When TiPtPb in F-43m (on the lattice of HfPtPb) is calculated with DFT (PBEsol), the polycrystalline longitudinal elastic wave velocity v<sub>l</sub> is 3.641 km s⁻¹, the polycrystalline transverse sound velocity is 1.877 km s⁻¹ and the Debye temperature Θ<sub>D</sub> from the average sound velocity is 224.2 K. When TiCoNi<sub>2</sub> in P4/mmm (on the lattice of TiNi2Pd) is calculated with DFT (PBEsol), the polycrystalline longitudinal elastic wave velocity v<sub>l</sub> is 5.648 km s⁻¹, the polycrystalline transverse sound velocity is 3.292 km s⁻¹ and the Debye temperature Θ<sub>D</sub> from the average sound velocity is 470.2 K. We ran SevenNet-l3i5 (machine-learned potential) on VRhTe in F-43m and found that its polycrystalline longitudinal elastic wave velocity v<sub>l</sub> is 3.757 km s⁻¹, its polycrystalline transverse sound velocity is 1.450 km s⁻¹ and its Debye temperature Θ<sub>D</sub> from the average sound velocity is 181.2 K. We ran PET-OMAD-S+D3(BJ) (machine-learned potential) on Cs2TlAlCl6 in Fm-3m and found that its polycrystalline longitudinal elastic wave velocity v<sub>l</sub> is 3.113 km s⁻¹, its polycrystalline transverse sound velocity is 1.535 km s⁻¹ and its Debye temperature Θ<sub>D</sub> from the average sound velocity is 167.2 K. When Rb<sub>2</sub>MgHgF<sub>6</sub> in Fm-3m is calculated with PET-MAD-S 1.6 (machine-learned potential), the polycrystalline longitudinal elastic wave velocity v<sub>l</sub> is 4.268 km s⁻¹, the polycrystalline transverse sound velocity is 2.102 km s⁻¹ and the Debye temperature Θ<sub>D</sub> from the average sound velocity is 280.3 K. In the lab, CaB6 (Pm-3m) shows a Debye temperature of 1085 K. We ran r2SCAN meta-GGA on CaB6 in Pm-3m and found that its polycrystalline longitudinal elastic wave velocity v<sub>l</sub> is 10.65 km s⁻¹, its polycrystalline transverse sound velocity is 6.147 km s⁻¹ and its Debye temperature Θ<sub>D</sub> from the average sound velocity is 939.1 K. In the lab, KTaO3 (Pm-3m) shows a Debye temperature of 311 K (single crystal). When KTaO3 in Pm-3m is calculated with PET-OMat-S (machine-learned potential), the polycrystalline longitudinal elastic wave velocity v<sub>l</sub> is 7.122 km s⁻¹, the polycrystalline transverse sound velocity is 4.212 km s⁻¹ and the Debye temperature Θ<sub>D</sub> from the average sound velocity is 589.8 K. When FePdS<sub>2</sub> in P-6m2 is calculated with DFT (PBEsol), the polycrystalline longitudinal elastic wave velocity v<sub>l</sub> is 4.999 km s⁻¹, the polycrystalline transverse sound velocity is 2.409 km s⁻¹ and the Debye temperature Θ<sub>D</sub> from the average sound velocity is 329.4 K. We ran EAM (force field) on TiTaFeCo in F-43m and found that its polycrystalline longitudinal elastic wave velocity v<sub>l</sub> is 4.636 km s⁻¹, its polycrystalline transverse sound velocity is 2.074 km s⁻¹ and its Debye temperature Θ<sub>D</sub> from the average sound velocity is 289.7 K. We ran PET-OMat-S (machine-learned potential) on ScIr2Cd in Fm-3m and found that its polycrystalline longitudinal elastic wave velocity v<sub>l</sub> is 4.058 km s⁻¹, its polycrystalline transverse sound velocity is 1.831 km s⁻¹ and its Debye temperature Θ<sub>D</sub> from the average sound velocity is 239.3 K. We ran PET-OMat-S (machine-learned potential) on TaIr<sub>7</sub> in Fm-3m and found that its polycrystalline longitudinal elastic wave velocity v<sub>l</sub> is 5.191 km s⁻¹, its polycrystalline transverse sound velocity is 3.010 km s⁻¹ and its Debye temperature Θ<sub>D</sub> from the average sound velocity is 404.8 K. When MnNi<sub>5</sub>Zn<sub>6</sub> in Immm is calculated with r2SCAN meta-GGA, the polycrystalline longitudinal elastic wave velocity v<sub>l</sub> is 5.217 km s⁻¹, the polycrystalline transverse sound velocity is 2.656 km s⁻¹ and the Debye temperature Θ<sub>D</sub> from the average sound velocity is 387.4 K.